Si-O bond breaking by H3PO4(aq) in SiO2 modeled as a Si(OH)3-OSi(OH)3 cluster, 3 further explicit waters, etchant at 1 mol/L, a second alternative to the lowest path found, associative path
functional: LC-ωPBE-D3(BJ)/SMD//B3LYP-D4
remark: this method missed its lab check
overall free-energy barrier ΔG‡ (25 °C, largest climb from the reactants or any earlier minimum): 73.6 kJ mol⁻¹

Ta (space group Im-3m, no. 229), in tension along [210], other stresses relaxed
functional: RPBE
remark: not checked against measurements
nominal tensile strain at the stress maximum: 17.5 %

Ag/1T-HfS2 monolayer with one upper-face S monovacancy (one Ag atom, no substrate), at the transition state for passing through
functional: r2SCAN+rVV10
height relative to the layer mid-plane (negative below): -0.21 Å
Bader charge on the Ag atom: -0.45 e
minimum Ag–S separation: 2.53 Å
minimum Ag–Hf separation: 2.54 Å
E_def(sheet): 1.26 eV

In-Ga-Zn oxide (amorphous, 1:3:6 metal atomic ratio), O atom (bonded to 2 In and 1 Ga at 1.84 to 2.20 Å), defect-free, quenched sample 3
functional: r2SCAN with semicore states
remark: such values missed their lab check; a learned potential made the glass
¹⁷O quadrupolar coupling constant C_Q: 5.41 MHz

electron-attachment-induced fragmentation of vapor-phase NbOCl2 into NbCl2⁻ and neutral O
functional: PBE0-D3(BJ)//ωB97X-D3(BJ)
remark: not checked against measurements; a ground state's spin is unsure
thermodynamic energy threshold E_thr at 0 K: 6.03 eV

tetragonal (P42/nmc) Hf0.5Zr0.5O2 with La on 12.5% of the cation sites and compensating vacancies on 3.12% of the O sites, stress-free, one quasi-random Hf14Zr14La4O62 cell
functional: r2SCAN+rVV10
remark: the tetragonal cell is distorted, and is tetragonal only on average
volume per cation: 34.50 Å³

a-InGaZnO4 (low density, 4.75 g/cc), O atom (bonded to 1 In and 2 Ga; 3.25 Å from the defect) at interstitial H (charge +1; as a hydroxyl; nearest metals Ga at 2.5 Å, Ga at 2.7 Å, In at 2.8 Å, Ga at 3.3 Å and Ga at 3.9 Å)
functional: HSE06 on r2SCAN geometries
remark: such values missed their lab check; a learned potential made the glass; includes a lasting rearrangement of the glass
¹⁷O quadrupolar coupling constant C_Q: 5.06 MHz

amorphous Ta2O5 with 4.7 OH/nm², reaction O-H* + Ru(tmm)(CO)3 → O-Ru(CO)3(tmm·H)* (Ru(tmm)(CO)3 = tricarbonyl(trimethylenemethane)ruthenium) at a full inhibitor layer of acetylacetone (enol) (bound by Hacac + OH* → C5H7O2* + H2O; 3.1 per nm²), less one molecule per cell,, 1.27 nm² cell, gas at 10 Pa
functional: transition-state theory on r2SCAN+rVV10
remark: not checked against measurements; one patch of a glass that a learned potential made; the product can fall back, so it assumes a further step that takes 1 s; the slab has a lower form; with estimated vibrations
log10 of the net rate per site in s⁻¹ at 150 °C, ignoring competing reactions: -8.1
log10 of the net rate per site in s⁻¹ at 250 °C, ignoring competing reactions: -9.2
log10 of the net rate per site in s⁻¹ at 350 °C, ignoring competing reactions: -10.0